Computed values

LaB2C2 [I4/mcm, #140] by PET-MAD-S 1.6 (machine-learned potential) -> E_form -0.57 eV atom⁻¹
Ca2PdRh [Fm-3m] by HSE06 -> theoretical electronic band gap 0.00 eV